- Ta2TiSiC4 (space group P3m1): optB86b-vdW atomic volume 12.9 Å^3/atom
- carbon diselenide (space group P42/mnm), at 6 GPa: r²SCAN+rVV10 atomic volume 21.5 Å^3/atom